Computed values

Y2SbAs (P63/mmc, No. 194); r²SCAN+rVV10; C11 122 GPa; C12 42.9 GPa; C13 50.0 GPa; C33 138 GPa; C44 63.8 GPa